First-principles data

With r2SCAN with HSE06 band edges, we obtain for N on O's site in WMoO6 in Amm2 (site 4e at 0.5 0.24 0.34) an unpaired-spin count for q = -1 of 0.00.
Calculations on a Li-on-Ti antisite (Li_Ti) in Li2Ti6O13 in C2/m, No. 12 (lattice site 4i, frac. coords [0.23, 0, 0.77]) with r2SCAN with HSE06 band edges yield an unpaired-spin count for q = +2 of 1.